Simulation summary

Compound  Space group  Functional  Result  lab value
full-Heusler SnPd2Sc  -  PBE  density 8.74 g/cm³; energy above competing phases -73 meV/atom; cohesive energy 4.54 eV/atom; states at Fermi level 0.47 per eV per atom  -
U3AsP3  Cc  r2SCAN  density 9.95 g/cm³; energy above competing phases -6 meV/atom; cohesive energy 5.39 eV/atom; states at Fermi level 0.37 per eV per atom  -
MoO3·2H2O  Cm  r²SCAN+D4  density 3.06 g/cm³; energy above competing phases 24 meV/atom  MoO3(H2O)2 (sidwillite, P21/c): density 3.124 g/cm³
Cs4Na2Se3  C2/m  PBE  density 3.45 g/cm³; energy above competing phases 102 meV/atom; cohesive energy 2.43 eV/atom  -
rubidium gallium sulfide (RbGaS3)  P21/c  r²SCAN+rVV10  density 3.11 g/cm³; energy above competing phases 46 meV/atom; cohesive energy 3.58 eV/atom  -
Gd4PtGa12  Im-3m  r2SCAN  density 8.65 g/cm³; energy above competing phases -6 meV/atom; cohesive energy 3.94 eV/atom; states at Fermi level 0.19 per eV per atom  -
rubidium gallium chromium chloride (Rb2GaCrCl6)  Fm-3m  r²SCAN+U  density 3.08 g/cm³; energy above competing phases 75 meV/atom  -
BaZn2(PO4)2  P321  r2SCAN  density 3.85 g/cm³; energy above competing phases 13 meV/atom; cohesive energy 5.15 eV/atom  -
ThNi2Be2 intermetallic  I4/mmm  r2SCAN  density 8.64 g/cm³; energy above competing phases 123 meV/atom; cohesive energy 4.83 eV/atom; states at Fermi level 0.71 per eV per atom  -
sodium magnesium boride (NaMg2B2)  P63/mmc  r2SCAN  density 1.96 g/cm³; energy above competing phases 76 meV/atom; cohesive energy 3.41 eV/atom; states at Fermi level 0.24 per eV per atom  -
Nb2NiOs5 intermetallic  P4/mmm  r2SCAN  density 17.16 g/cm³; cohesive energy 7.39 eV/atom; states at Fermi level 0.86 per eV per atom  -
protactinium tantalum oxide (PaTaO5)  Pma2  r2SCAN  density 8.14 g/cm³; energy above competing phases 17 meV/atom; cohesive energy 7.55 eV/atom  -
lithium thallium oxide (LiTlO)  R-3m  rev-vdW-DF2  density 8.01 g/cm³; energy above competing phases 15 meV/atom  -
lead hafnium sulfide (PbHfS3)  Pnma  PBE  density 6.41 g/cm³; energy above competing phases 4 meV/atom; cohesive energy 4.87 eV/atom  density 6.84 g/cm³ (orthorhombic, X-ray density)
strontium calcium tungsten oxide (Sr2CaWO6)  R3m  r2SCAN  density 5.81 g/cm³; cohesive energy 6.06 eV/atom  -
LiTiVO4  Imma  r2SCAN  density 3.92 g/cm³; cohesive energy 6.08 eV/atom  -